First-principles data

amorphous InGaZnO4 quenched at 3 K/ps, O atom (neighbours Zn at 1.95 Å (which has 3 O), Zn at 1.95 Å (4 O), Zn at 2.09 Å (5 O), In at 2.10 Å (5 O); 2.7 Å from the defect) at an O vacancy holding two H (charge 0; as two H on metals; the missing O was bonded to 1 In, 1 Ga and 1 Zn; nearest metals Zn at 2.1 Å, In at 2.1 Å, Zn at 2.7 Å, Ga at 3.0 Å and Ga at 3.1 Å); HSE06 on r²SCAN geometries (remark: such values missed their lab check; a learned potential made the glass); quadrupole coupling C_Q of ¹⁷O -2.33 MHz; field-gradient asymmetry η 0.73